Simulation summary

1. tetragonal NiCoFe in I4mm, No. 107, (100) surface, 6.1 Å thick layer: r2SCAN meta-GGA work function φ 4.29 eV
2. NiSi in Pmmn, (001) surface, 4.7 Å film: r2SCAN meta-GGA work function φ 4.47 eV [experiment: NiSi (Pnma): work function 4.82 eV]
3. monoclinic In2Sc3YN6 in C2/m, No. 12, (100) surface, 14.6 Å thick layer: GGA-PBEsol work function φ 4.10 eV
4. RuCo5 in C2/m, (100) surface, 6.1 Å film: r2SCAN meta-GGA work function φ 5.10 eV
5. δ-TiH2, (111) surface, 5.1 Å thick layer: PW91 work function φ 4.20 eV
6. monoclinic PtIrGeSi in P21/m, No. 11, (010) surface, 3.7 Å thick layer: GGA-PBE work function φ 4.61 eV
7. hexagonal InMg5 in P-62m, No. 189, (10-10) surface, 9.6 Å thick layer: revPBE work function φ 2.89 eV
8. tetragonal ordered Hf0.25Ti0.75 in P4/mmm, No. 123, (110) surface, 8.5 Å thick layer: r²SCAN+SOC work function φ 4.02 eV
9. orthorhombic NbTiGe2 in Cmmm, No. 65, (100) surface, 5.4 Å thick layer: GGA-PBEsol work function φ 4.19 eV
10. marcasite FeTe2, (010) surface, 15.6 Å thick layer: r2SCAN meta-GGA (remark: doubtful) work function φ 4.89 eV
11. Cu4Ni, film with its surfaces parallel to the (001) planes, thickness ≈ 11 Å, indexed as {311} in the underlying cubic cell, Al substituted for the outermost Cu: GGA-PBE work function φ 4.41 eV
12. PtS, film with its surfaces parallel to the (101) planes, roughly 9 Å in thickness, outermost S sites occupied by Te: optB88-vdW work function φ 4.96 eV